Simulation summary

Crystal  Symmetry  System  Method  Remark  Axial ¹⁸³W hyperfine coupling b (A∥ = a + 2b) [MHz]
ZrHfO4  Pc  defect pair of a W-for-Hf substitution and a C-for-O substitution, polar orthorhombic phase, Hf and Zr in alternate (001) planes, charge +1, spin 1/2, on the O site with 2 Hf and 1 Zr at a mean 2.11 Å, about C1 symmetry, nucleus: W with 1 C at 1.85 Å and 6 O at 1.99 to 2.28 Å, part of the defect, 1.85 Å from the atom with the most spin  DD-PBE0 on HSE06 geometries  transition-metal guests' couplings missed their lab check; this charge is never the stable one; the orbital term is left out, and may be large; the isotropic part lacks core polarization  -9.16